DFT results

C40 TaSi2(0001) with a flat, clean surface, minimal surface repeat unit by LAK + Boltzmann transport (remark: the same calculation in r2SCAN missed its lab check on pure metals) => diffusivity of surface scattering, 1 - p (0 if perfectly specular) 0.112, resistivity increase due to surface scattering times film thickness, per surface, for thick films, averaged over the direction of current flow 2.83 μΩ cm nm, Δρ·t per surface in the large-thickness limit (current along the higher-conductivity of two perpendicular in-plane axes) 2.59 μΩ cm nm, Δρ·d per surface (thick-film limit, current along the higher-resistivity of two orthogonal in-plane axes) 3.06 μΩ cm nm, complement of the specularity parameter, 1 - p, before structural relaxation (0 for specular scattering) 0.091, fully diffuse value of one surface's contribution to (ρ − ρ_0)d in a thick film 25.28 μΩ cm nm
D022 Al3Hf(112) with 16.4 O atoms per nm², deposited at random and annealed, 2 structures sampled and averaged, surface repeat unit of 116 Å² by PBEsol + Boltzmann transport (remark: the same calculation in r2SCAN missed its lab check on pure metals) => diffusivity of surface scattering, 1 - p (0 if perfectly specular) 0.870, resistivity increase due to surface scattering times film thickness, per surface, for thick films, averaged over the direction of current flow 22.99 μΩ cm nm, surface-scattering contribution to the resistivity–thickness product per surface, thick-film limit, current along [11-1] 26.82 μΩ cm nm, surface-scattering contribution to the resistivity–thickness product per surface, thick-film limit, current along [1-10] 19.12 μΩ cm nm
Cl adatom on hcp Ru(11-20), one per simulation cell, surface cell area 80 Å² by PBEsol + Boltzmann transport (remark: the same calculation in r2SCAN missed its lab check) => diffusivity of surface scattering, 1 - p (0 if perfectly specular) 0.723, resistivity increase due to surface scattering times film thickness, per surface, for thick films, averaged over the direction of current flow 5.59 μΩ cm nm, surface-scattering contribution to the resistivity–thickness product per surface, thick-film limit, current along [0001] 3.01 μΩ cm nm, surface-scattering contribution to the resistivity–thickness product per surface, thick-film limit, current along [1-100] 8.17 μΩ cm nm, diffuse scattering cross-section per defect, σ_diff 8.4 Å², added resistivity × thickness versus the clean surface, scaled to one defect per nm² 0.65 μΩ cm nm
(110) face of RhAl in the CsCl structure carrying 0.5 monolayer of its constituent atoms distributed randomly over lattice sites, 2 structures sampled and averaged, surface repeat unit of 100 Å² by LAK + Boltzmann transport (remark: the same calculation in r2SCAN missed its lab check on pure metals; a wider cell would probably scatter more) => diffusivity of surface scattering, 1 - p (0 if perfectly specular) 0.549, resistivity increase due to surface scattering times film thickness, per surface, for thick films, averaged over the direction of current flow 16.07 μΩ cm nm, surface-scattering contribution to the resistivity–thickness product per surface, thick-film limit, current along [001] 21.54 μΩ cm nm, surface-scattering contribution to the resistivity–thickness product per surface, thick-film limit, current along [1-10] 10.55 μΩ cm nm
H-covered fcc Rh(111) with one adatom in each (1×1) surface unit cell in an ordered array, minimal surface repeat unit by PBEsol + Boltzmann transport (remark: the same calculation in r2SCAN missed its lab check; the layer's order was imposed; the layer has no moiré or disorder to scatter from) => diffusivity of surface scattering, 1 - p (0 if perfectly specular) 0.586, (ρ_film − ρ_0)·t/2 for a thick film with two identical surfaces 3.06 μΩ cm nm
Nb-terminated A15 Nb3Al(110) with a flat, clean surface, termination with the outermost layer 0.92 Å above the (Al) layer beneath it, primitive surface unit cell by LAK + Boltzmann transport (remark: the same calculation in r2SCAN missed its lab check on pure metals) => diffusivity of surface scattering, 1 - p (0 if perfectly specular) 0.575, resistivity increase due to surface scattering times film thickness, per surface, for thick films, averaged over the direction of current flow 8.19 μΩ cm nm, surface-scattering contribution to the resistivity–thickness product per surface, thick-film limit, current along [001] 5.95 μΩ cm nm, surface-scattering contribution to the resistivity–thickness product per surface, thick-film limit, current along [1-10] 10.43 μΩ cm nm, complement of the specularity parameter, 1 - p, before structural relaxation (0 for specular scattering) 0.577, fully diffuse value of one surface's contribution to (ρ − ρ_0)d in a thick film 14.24 μΩ cm nm
smooth, adsorbate-free (100)-oriented BCC W surface, minimal surface repeat unit by LAK + Boltzmann transport (remark: the same calculation in r2SCAN missed its lab check; the bare face reconstructs in a wider cell) => diffusivity of surface scattering, 1 - p (0 if perfectly specular) 0.666, (ρ_film − ρ_0)·t/2 for a thick film with two identical surfaces 15.27 μΩ cm nm, complement of the specularity parameter, 1 - p, before structural relaxation (0 for specular scattering) 0.581, fully diffuse value of one surface's contribution to (ρ − ρ_0)d in a thick film 22.93 μΩ cm nm
bcc W(100) under a monolayer of hexagonal BN, surface cell area 161 Å² by PBEsol + SOC + Boltzmann transport (remark: the same calculation in r2SCAN missed its lab check; the bare face reconstructs in this cell) => diffusivity of surface scattering, 1 - p (0 if perfectly specular) 0.738, (ρ_film − ρ_0)·t/2 for a thick film with two identical surfaces 14.91 μΩ cm nm
Al-terminated CsCl-type NiAl(100) with 16.0 O atoms per nm², deposited at random and annealed, 2 structures sampled and averaged, surface repeat unit of 131 Å² by r2SCAN + Boltzmann transport (remark: this method missed its lab check on pure metals) => diffusivity of surface scattering, 1 - p (0 if perfectly specular) 0.477, (ρ_film − ρ_0)·t/2 for a thick film with two identical surfaces 5.42 μΩ cm nm
fcc Cu(111) covered by a random lattice gas of Cu adatoms at 0.25 monolayer coverage, 2 structures sampled and averaged, surface repeat unit of 89 Å² by LAK + Boltzmann transport (remark: the same calculation in r2SCAN missed its lab check) => diffusivity of surface scattering, 1 - p (0 if perfectly specular) 0.534, (ρ_film − ρ_0)·t/2 for a thick film with two identical surfaces 6.27 μΩ cm nm
NiSi (MnP-type) (010) plane, no roughness or adsorbates, minimal surface repeat unit by LAK + Boltzmann transport (remark: the same calculation in r2SCAN missed its lab check on pure metals) => diffusivity of surface scattering, 1 - p (0 if perfectly specular) 0.379, resistivity increase due to surface scattering times film thickness, per surface, for thick films, averaged over the direction of current flow 8.25 μΩ cm nm, surface-scattering contribution to the resistivity–thickness product per surface, thick-film limit, current along [100] 4.91 μΩ cm nm, surface-scattering contribution to the resistivity–thickness product per surface, thick-film limit, current along [001] 11.58 μΩ cm nm, complement of the specularity parameter, 1 - p, before structural relaxation (0 for specular scattering) 0.317, fully diffuse value of one surface's contribution to (ρ − ρ_0)d in a thick film 21.75 μΩ cm nm
H/RuAl(110), CsCl-type substrate, one adsorbed H atom per cell, surface cell area 101 Å² by r2SCAN + Boltzmann transport (remark: this method missed its lab check on pure metals) => diffusivity of surface scattering, 1 - p (0 if perfectly specular) 0.461, resistivity increase due to surface scattering times film thickness, per surface, for thick films, averaged over the direction of current flow 5.03 μΩ cm nm, surface-scattering contribution to the resistivity–thickness product per surface, thick-film limit, current along [001] 0.74 μΩ cm nm, surface-scattering contribution to the resistivity–thickness product per surface, thick-film limit, current along [1-10] 9.32 μΩ cm nm, diffuse scattering cross-section per defect, σ_diff 5.0 Å², added resistivity × thickness versus the clean surface, scaled to one defect per nm² 0.55 μΩ cm nm
Pnma Rh2Si(010) with one adsorbed H atom per cell, surface cell area 80 Å² by PBEsol + Boltzmann transport (remark: the same calculation in r2SCAN missed its lab check on pure metals; a wider cell would probably scatter more) => diffusivity of surface scattering, 1 - p (0 if perfectly specular) 0.526, resistivity increase due to surface scattering times film thickness, per surface, for thick films, averaged over the direction of current flow 11.95 μΩ cm nm, surface-scattering contribution to the resistivity–thickness product per surface, thick-film limit, current along [100] 16.38 μΩ cm nm, surface-scattering contribution to the resistivity–thickness product per surface, thick-film limit, current along [001] 7.54 μΩ cm nm, diffuse scattering cross-section per defect, σ_diff 7.4 Å², added resistivity × thickness versus the clean surface, scaled to one defect per nm² 1.68 μΩ cm nm
P21/m AuAl(010) roughened by a half-monolayer strip of its own atoms between two straight steps, steps about 12.7 Å apart, 160 Å² surface cell, cell with β = 92° by PBEsol + SOC + Boltzmann transport (remark: the same calculation in r2SCAN missed its lab check on pure metals) => diffusivity of surface scattering, 1 - p (0 if perfectly specular) 0.620, resistivity increase due to surface scattering times film thickness, per surface, for thick films, averaged over the direction of current flow 12.99 μΩ cm nm, thick-film resistivity increase times thickness per surface for current along [100], parallel to the steps 15.45 μΩ cm nm, added resistivity times thickness per surface of a thick film (current perpendicular to [100], across the steps) 10.49 μΩ cm nm
body-centred cubic molybdenum (211) surface carrying one tantalum adatom per surface cell, surface cell area 146 Å² by r2SCAN + Boltzmann transport (remark: this method missed its lab check) => diffusivity of surface scattering, 1 - p (0 if perfectly specular) 0.614, resistivity increase due to surface scattering times film thickness, per surface, for thick films, averaged over the direction of current flow 7.05 μΩ cm nm, surface-scattering contribution to the resistivity–thickness product per surface, thick-film limit, current along [1-1-1] 6.41 μΩ cm nm, surface-scattering contribution to the resistivity–thickness product per surface, thick-film limit, current along [01-1] 7.68 μΩ cm nm, diffuse scattering cross-section per defect, σ_diff 33.7 Å², added resistivity × thickness versus the clean surface, scaled to one defect per nm² 3.87 μΩ cm nm
Si-terminated MnP-type PtSi(100) with a flat, clean surface, cut with its top layer 0.96 Å above the next (Pt) layer, primitive surface cell by LAK + Boltzmann transport (remark: the same calculation in r2SCAN missed its lab check on pure metals) => diffusivity of surface scattering, 1 - p (0 if perfectly specular) 0.254, resistivity increase due to surface scattering times film thickness, per surface, for thick films, averaged over the direction of current flow 8.03 μΩ cm nm, surface-scattering contribution to the resistivity–thickness product per surface, thick-film limit, current along [010] 14.30 μΩ cm nm, surface-scattering contribution to the resistivity–thickness product per surface, thick-film limit, current along [001] 1.87 μΩ cm nm, complement of the specularity parameter, 1 - p, before structural relaxation (0 for specular scattering) 0.331, fully diffuse value of one surface's contribution to (ρ − ρ_0)d in a thick film 31.61 μΩ cm nm
P-3m1 Pt2Al3(01-12) with one adsorbed H atom per cell, surface cell area 151 Å² by PBEsol + SOC + Boltzmann transport (remark: the same calculation in r2SCAN missed its lab check on pure metals) => diffusivity of surface scattering, 1 - p (0 if perfectly specular) 0.589, resistivity increase due to surface scattering times film thickness, per surface, for thick films, averaged over the direction of current flow 17.60 μΩ cm nm, surface-scattering contribution to the resistivity–thickness product per surface, thick-film limit, current along [2-1-10] 5.05 μΩ cm nm, surface-scattering contribution to the resistivity–thickness product per surface, thick-film limit, current along [01-1-1] 30.44 μΩ cm nm, diffuse scattering cross-section per defect, σ_diff 6.9 Å², added resistivity × thickness versus the clean surface, scaled to one defect per nm² 2.06 μΩ cm nm
flat, uncontaminated (10-10) face of C40 VSi2 with Si as the outermost layer, cut with its top layer 0.64 Å above the next (Si) layer, termination variant 1, primitive surface cell by PBEsol + Boltzmann transport (remark: the same calculation in r2SCAN missed its lab check on pure metals) => diffusivity of surface scattering, 1 - p (0 if perfectly specular) 0.323, resistivity increase due to surface scattering times film thickness, per surface, for thick films, averaged over the direction of current flow 8.73 μΩ cm nm, surface-scattering contribution to the resistivity–thickness product per surface, thick-film limit, current along [1-210] 10.02 μΩ cm nm, surface-scattering contribution to the resistivity–thickness product per surface, thick-film limit, current along [0001] 7.45 μΩ cm nm, complement of the specularity parameter, 1 - p, before structural relaxation (0 for specular scattering) 0.286, fully diffuse value of one surface's contribution to (ρ − ρ_0)d in a thick film 27.08 μΩ cm nm
Si-terminated fluorite NiSi2(111) with a flat, clean surface, termination with the outermost layer 0.78 Å above the (Ni) layer beneath it, primitive surface unit cell by PBEsol + Boltzmann transport (remark: the same calculation in r2SCAN missed its lab check on pure metals) => diffusivity of surface scattering, 1 - p (0 if perfectly specular) 0.497, (ρ_film − ρ_0)·t/2 for a thick film with two identical surfaces 14.08 μΩ cm nm, complement of the specularity parameter, 1 - p, before structural relaxation (0 for specular scattering) 0.500, fully diffuse value of one surface's contribution to (ρ − ρ_0)d in a thick film 28.32 μΩ cm nm
Pmmn Cu3Al(100) with one adsorbed H atom per cell, 92 Å² surface cell, with the a axis shorter than b by r2SCAN + Boltzmann transport (remark: this method missed its lab check on pure metals) => diffusivity of surface scattering, 1 - p (0 if perfectly specular) 0.250, resistivity increase due to surface scattering times film thickness, per surface, for thick films, averaged over the direction of current flow 4.18 μΩ cm nm, surface-scattering contribution to the resistivity–thickness product per surface, thick-film limit, current along [001] 3.72 μΩ cm nm, surface-scattering contribution to the resistivity–thickness product per surface, thick-film limit, current along [010] 4.65 μΩ cm nm, diffuse scattering cross-section per defect, σ_diff 13.3 Å², added resistivity × thickness versus the clean surface, scaled to one defect per nm² 2.23 μΩ cm nm
OsAl(110) (CsCl prototype) with randomly placed, subsequently annealed O atoms at an areal density of 15.7 per nm², 2 structures sampled and averaged, surface repeat unit of 102 Å² by LAK + Boltzmann transport (remark: the same calculation in r2SCAN missed its lab check on pure metals; the bare face reconstructs in this cell) => diffusivity of surface scattering, 1 - p (0 if perfectly specular) 0.710, resistivity increase due to surface scattering times film thickness, per surface, for thick films, averaged over the direction of current flow 7.86 μΩ cm nm, surface-scattering contribution to the resistivity–thickness product per surface, thick-film limit, current along [001] 4.13 μΩ cm nm, surface-scattering contribution to the resistivity–thickness product per surface, thick-film limit, current along [1-10] 11.59 μΩ cm nm
face-centered cubic Al(111) with one adsorbed Ti atom in each surface cell, surface cell area 111 Å² by PBEsol + Boltzmann transport (remark: the same calculation in r2SCAN missed its lab check) => diffusivity of surface scattering, 1 - p (0 if perfectly specular) 0.688, (ρ_film − ρ_0)·t/2 for a thick film with two identical surfaces 6.14 μΩ cm nm, diffuse scattering cross-section per defect, σ_diff 21.9 Å², added resistivity × thickness versus the clean surface, scaled to one defect per nm² 1.96 μΩ cm nm
bcc W(110) under a thin melt-quenched TiN layer, layer of 44 atoms per nm², mean of 2 samples, 114 Å² surface cell by r2SCAN + Boltzmann transport (remark: this method missed its lab check; a learned potential made the layer; so thin a layer can crystallize, which makes the result depend on the cell) => diffusivity of surface scattering, 1 - p (0 if perfectly specular) 0.646, resistivity increase due to surface scattering times film thickness, per surface, for thick films, averaged over the direction of current flow 9.39 μΩ cm nm, surface-scattering contribution to the resistivity–thickness product per surface, thick-film limit, current along [001] 12.16 μΩ cm nm, surface-scattering contribution to the resistivity–thickness product per surface, thick-film limit, current along [1-10] 6.63 μΩ cm nm
D513 Ni2Al3(11-20) with one adsorbed H atom per cell, surface cell area 135 Å² by LAK + Boltzmann transport (remark: the same calculation in r2SCAN missed its lab check on pure metals) => diffusivity of surface scattering, 1 - p (0 if perfectly specular) 0.138, resistivity increase due to surface scattering times film thickness, per surface, for thick films, averaged over the direction of current flow 4.35 μΩ cm nm, surface-scattering contribution to the resistivity–thickness product per surface, thick-film limit, current along [0001] 5.02 μΩ cm nm, surface-scattering contribution to the resistivity–thickness product per surface, thick-film limit, current along [1-100] 3.69 μΩ cm nm, diffuse scattering cross-section per defect, σ_diff 9.3 Å², added resistivity × thickness versus the clean surface, scaled to one defect per nm² 2.94 μΩ cm nm